Simulation summary

r2SCAN run on strontium magnesium tin oxide (SrMg2Sn2O7) (I4/mmm, #139) finished: V/N = 12.1 Å^3/atom
r2SCAN+rVV10 run on rubidium potassium sodium bromide (RbK3Na2Br6) (C2/m, #12) finished: V/N = 32.8 Å^3/atom
r2SCAN run on intermetallic La8CoCu2 (C2/m, #12) finished: V/N = 31.3 Å^3/atom
r2SCAN+rVV10 run on Cs2Sc2ZrSe6 (C2/m) finished: V/N = 30.5 Å^3/atom